Calculated properties

Task: estimate the r2SCAN+rVV10 result for a vacuum-separated HfO₂ (111) slab containing 5 cation planes and constructed from the non-centrosymmetric orthorhombic structure (space group Pca2_1) (polarization along c, H₂O adsorbed on both sides, 6 per side per 45 Å² surface cell) (remark: not checked against measurements).
Answer: effective coordination number CN_eff for cation plane 1, starting from the surface with positive polarization charge 6.5, effective coordination number CN_eff for cation plane 2, starting from the surface with positive polarization charge 6.5, effective coordination number CN_eff for cation plane 3, starting from the surface with positive polarization charge 6.6, effective coordination number CN_eff for cation plane 4, starting from the surface with positive polarization charge 6.6 and effective coordination number CN_eff for cation plane 5, starting from the surface with positive polarization charge 6.7

Q: What does r2SCAN+rVV10 give for a T-phase (P42/nmc) ZrO₂ (110) film with 6 layers of metal ions and vacuum on both sides (Miller indices referred to a 3.6 × 3.6 × 5.2 Å cell, 2×1 surface cell, clean surfaces, symmetry-constrained) (remark: not checked against measurements; keeps its phase only while its symmetry is held)?
A: The effective coordination number (ECoN) of cation layer 1, counted from the surface (average of the two surfaces) is 5.3, the effective coordination number (ECoN) of cation layer 2, counted from the surface (average of the two surfaces) is 6.3 and the effective coordination number (ECoN) of cation layer 3, counted from the surface (average of the two surfaces) is 6.5.

Task: estimate the r2SCAN+rVV10 result for a free-standing (111) film of 5 cation layers cut from monoclinic (P21/c) Hf0.5Zr0.5O2 (Hf and Zr in alternate planes, with 4 HF taken up on each face per 49 Å² cell) (remark: not checked against measurements; sensitive to the arrangement of H).
Answer: effective coordination number in cation layer 1, counted from the surface with the higher vacuum level 6.6, effective coordination number in cation layer 2, counted from the surface with the higher vacuum level 6.7, effective coordination number in cation layer 3, counted from the surface with the higher vacuum level 6.7, effective coordination number in cation layer 4, counted from the surface with the higher vacuum level 6.7 and effective coordination number in cation layer 5, counted from the surface with the higher vacuum level 6.6